First-principles data

CoPt3 [P4/mmm], (110) surface, 7.7 Å film
functional: mTASK
remark: doubtful
magnetization M: 0.75 μ_B/atom

NiFe3Mn(11-20) slab [R3m], 4.8 Å thick film
functional: DFT-r2SCAN
magnetization M: 2.63 μ_B/atom

Sm2O2S(10-11) slab [P-3m1], 5.9 Å thick film
functional: DFT-PBEsol
magnetization M: 2.00 μ_B/atom

CoSrTeO5(110) slab [C2/c], 10.4 Å thick film
functional: DFT-HSE06
magnetization M: 0.38 μ_B/atom

Ni5Pt6Mn(001) slab [P2/m], 19.4 Å thick film
functional: HISS
remark: doubtful: the cells may be in different spin or electronic states, so their differences needn't come from the stated change
magnetization M: 0.99 μ_B/atom

CoGe [R-3m]
functional: DFT-PBEsol
magnetization M: 0.34 μ_B/atom

hexagonal Gd2O2S(11-20) slab [P-3m1], 5.7 Å thick film
functional: PBEsol+SOC
magnetization M: 2.78 μ_B/atom

Ti5TaCo6, (010) film, about 12 Å thick ({110} on the underlying cubic axes)
functional: DFT-PBEsol
magnetization M: 0.20 μ_B/atom

Au2HoSi2 [I4/mmm]
functional: DFT-PBEsol
magnetization M: 0.70 μ_B/atom

Co2NiGe2(11-20) slab [P-6m2], 5.8 Å thick film
functional: r2SCAN+rVV10
remark: not the ground state
magnetization M: 0.58 μ_B/atom

CoCrP(010) slab [Pnma], 3.5 Å thick film
functional: DFT-r2SCAN
magnetization M: 1.22 μ_B/atom

Al2Ni3Co2 [C2/m]
functional: HISS
remark: doubtful: the cells may be in different spin or electronic states, so their differences needn't come from the stated change
magnetization M: 0.60 μ_B/atom

CrRh3 [Pm-3m], (111) surface, 4.3 Å film
functional: r2SCAN+rVV10
remark: doubtful
magnetization M: 0.34 μ_B/atom

CoGeO3(001) slab [C2/c], 9.9 Å thick film
functional: DFT-HSE06
magnetization M: 0.60 μ_B/atom

Al6Cu3Mn [P3m1]
functional: HSE12s
magnetization M: 0.28 μ_B/atom

TbB12(001) slab [Fm-3m], 7.4 Å thick film
functional: HISS
magnetization M: 0.55 μ_B/atom

Al4Ru5Cr(101) slab [P4/mmm], 11.6 Å thick film
functional: AM05
magnetization M: 0.11 μ_B/atom

Ni8Co4Mn(100) slab [C2/m], 7.8 Å thick film
functional: DFT-HSE06
magnetization M: 1.43 μ_B/atom

CrCa3N3(001) slab [Cmcm], 7.5 Å thick film
functional: DFT (LDA)
magnetization M: 0.14 μ_B/atom

CoSi(100) slab [Pnma], 10.6 Å thick film
functional: r2SCAN+rVV10
magnetization M: 0.46 μ_B/atom

Cu2UP2 [P-3m1]
functional: DFT-r2SCAN
magnetization M: 0.40 μ_B/atom

NiGeO3(11-20) slab [R-3], 4.9 Å thick film
functional: HSE03
magnetization M: 0.40 μ_B/atom

Mg2TiAu3 [P4/mmm], (101) surface, 12.0 Å film
functional: DFT-HSE06
magnetization M: 0.21 μ_B/atom

AlFeMn [P4/nmm]
functional: rev-vdW-DF2
magnetization M: 0.58 μ_B/atom